Compound & Case & Method & Remark & Energy relative to the wurtzite phase [meV per formula unit] \\
\hline
rock salt AlN with Si on 18.8% of the cation sites and compensating vacancies on 6.25% of the cation sites & stress-free, one quasi-random Al36Si9N48 cell & DFT-PBEsol & the same calculation in r2SCAN+rVV10 missed its lab check & 239.1 \\
sphalerite-structure AlN:In (16.7 at.% of cations) & zero stress, one Al40In8N48 special quasirandom structure (SQS) & DFT-PBEsol & not checked against measurements & -12.5 \\
layered hexagonal (held flat) GaN with Sc on 45.8% of the cation sites & stress-free, one quasi-random Ga26Sc22N48 cell & DFT (LDA) & not checked against measurements & 87.1 \\
Ca-Hf co-doped h-BN-like GaN (4.17% Ca, 4.17% Hf of cation sites), constrained to be planar & zero stress, one Ga44Ca2Hf2N48 special quasirandom structure (SQS) & DFT (LDA) & not checked against measurements & 403.5 \\
zinc blende GaN with Zn on 4.17% of the cation sites and Ti on 4.17% of the cation sites & stress-free, one quasi-random Ga44Zn2Ti2N48 cell & DFT-PBEsol & not checked against measurements & 19.2 \\
rocksalt-structured GaN with 8.33% of its cation sites taken by Zn and 4.17% by Ta & zero stress, one Ga42Zn4Ta2N48 special quasirandom structure (SQS) & HSE06 on r2SCAN+rVV10 geometries & the same calculation in r2SCAN+rVV10 missed its lab check & 847.3 \\
rock salt ZnO & stress-free & r2SCAN+rVV10 & this method missed its lab check & 151.7 \\
h-BN-like AlN constrained to flat layers with 8.33% cation-site In forming continuous columns along [0001] & Al44In4N48 supercell, zero stress & r2SCAN+rVV10 & not checked against measurements & 289.5 \\
ZB Al0.67Sc0.33N:Ca,O (2.08% of cations replaced by Ca, 2.08% of anions by O) & zero stress, one Al31Sc16CaN47O special quasirandom structure (SQS) & HSE06 on r2SCAN+rVV10 geometries & not checked against measurements & 118.1 \\
h-BN-like Al0.67Sc0.33N with 4.17% La substitution on the cation sublattice, layers constrained to be planar & zero stress, one Al30Sc16La2N48 special quasirandom structure (SQS) & DFT-r2SCAN & not checked against measurements & 138.6 \\
sphalerite-structure Al0.75Sc0.25N:B (12.5 at.% of cations) & zero stress, one Al30Sc12B6N48 special quasirandom structure (SQS) & DFT (LDA) & not checked against measurements & 79.3 \\
Sc-doped rocksalt AlN with 8.33% of the cation sites substituted & zero stress, one Al44Sc4N48 special quasirandom structure (SQS) & DFT-r2SCAN & the same calculation in r2SCAN+rVV10 missed its lab check & 293.2 \\
cation-deficient rocksalt Zn0.67Mg0.33O with 2.08% Ge and 2.08% compensating vacancies on the cation sublattice & zero stress, one Zn30Mg16GeO48 special quasirandom structure (SQS) & DFT-PBEsol & the same calculation in r2SCAN+rVV10 missed its lab check & 36.0 \\
layered hexagonal (held flat) AlN with Ca on 16.7% of the cation sites and Si on 16.7% of the cation sites & stress-free, one quasi-random Al32Ca8Si8N48 cell & DFT-PBEsol & not checked against measurements & 263.8 \\
zinc blende AlN with Zn on 8.33% of the cation sites and Si on 8.33% of the cation sites & stress-free, one quasi-random Al40Zn4Si4N48 cell & r2SCAN+rVV10 & not checked against measurements & 10.2 \\
Gd-doped rocksalt Al0.67Sc0.33N with 2.08% of the cation sites substituted & zero stress, one Al31Sc16GdN48 special quasirandom structure (SQS) & HSE06 on r2SCAN+rVV10 geometries & the same calculation in r2SCAN+rVV10 missed its lab check & 133.5 \\
cation-deficient rocksalt Al0.75Sc0.25N with 18.8% Si and 6.25% compensating vacancies on the cation sublattice & zero stress, one Al24Sc12Si9N48 special quasirandom structure (SQS) & r2SCAN+rVV10 & this method missed its lab check & 210.1 \\
rock salt Al0.83Sc0.17N with compensating vacancies on 4.17% of the cation sites and compensating vacancies on 4.17% of the N sites & stress-free, one quasi-random Al38Sc8N46 cell & r2SCAN+rVV10 & this method missed its lab check & 112.0 \\
h-BN-like ZnO with 8.33% Ca substitution on the cation sublattice, layers constrained to be planar & zero stress, one Zn44Ca4O48 special quasirandom structure (SQS) & DFT (LDA) & not checked against measurements & 104.5 \\
Cd-doped rocksalt ZnO with 4.17% of the cation sites substituted & zero stress, one Zn46Cd2O48 special quasirandom structure (SQS) & r2SCAN+rVV10 & this method missed its lab check & 148.7 \\
Zn-Si co-doped h-BN-like AlN (4.17% Zn, 4.17% Si of cation sites), constrained to be planar & zero stress, one Al44Zn2Si2N48 special quasirandom structure (SQS) & r2SCAN+rVV10 & not checked against measurements & 249.2 \\
cubic zincblende Al0.67Sc0.33N having O on 6.25% of its anion sites and compensating vacancies on 2.08% of its cation sites & zero stress, one Al31Sc16N45O3 special quasirandom structure (SQS) & DFT-r2SCAN & not checked against measurements & 116.3 \\
zinc blende AlN doped with Zr on 18.8% of cation sites, charge-compensated by cation vacancies on 6.25% of cation sites & zero stress, one Al36Zr9N48 special quasirandom structure (SQS) & DFT (LDA) & not checked against measurements & 105.4 \\
rocksalt-structured AlN with 12.5% of its cation sites taken by B and 12.5% by Y & zero stress, one Al36B6Y6N48 special quasirandom structure (SQS) & r2SCAN+rVV10 & this method missed its lab check & 306.8 \\
Er-doped rocksalt AlN with 16.7% of the cation sites substituted & zero stress, one Al40Er8N48 special quasirandom structure (SQS) & DFT (LDA) & the same calculation in r2SCAN+rVV10 missed its lab check & 251.5 \\
ZnO:In with compensating cation vacancies, layered hexagonal with the layers fixed flat, cation-site fractions 4.17% In and 2.08% vacant & zero stress, one Zn45In2O48 special quasirandom structure (SQS) & r2SCAN+rVV10 & not checked against measurements & 83.2 \\
Gd-doped rocksalt Al0.83Sc0.17N with 16.7% of the cation sites substituted & zero stress, one Al32Sc8Gd8N48 special quasirandom structure (SQS) & HSE06 on r2SCAN+rVV10 geometries & the same calculation in r2SCAN+rVV10 missed its lab check & 266.9 \\
zinc blende AlN with Mg on 8.33% of the cation sites and Hf on 8.33% of the cation sites & stress-free, one quasi-random Al40Mg4Hf4N48 cell & DFT-r2SCAN & not checked against measurements & 53.8 \\
zinc blende Al0.67Sc0.33N doped with Ge on 12.5% of cation sites, charge-compensated by cation vacancies on 4.17% of cation sites & zero stress, one Al24Sc16Ge6N48 special quasirandom structure (SQS) & DFT-PBEsol & not checked against measurements & 96.2 \\
cation-deficient rocksalt Al0.75Sc0.25N with 12.5% Si and 4.17% compensating vacancies on the cation sublattice & zero stress, one Al28Sc12Si6N48 special quasirandom structure (SQS) & DFT (LDA) & the same calculation in r2SCAN+rVV10 missed its lab check & 92.7 \\
layered hexagonal (held flat) AlN with Zn on 12.5% of the cation sites and Ti on 12.5% of the cation sites & stress-free, one quasi-random Al36Zn6Ti6N48 cell & HSE06 on r2SCAN+rVV10 geometries & not checked against measurements & 155.8 \\
zinc blende AlN with Zn on 25% of the cation sites and Ti on 25% of the cation sites & stress-free, one quasi-random Al24Zn12Ti12N48 cell & r2SCAN+rVV10 & not checked against measurements & 39.8 \\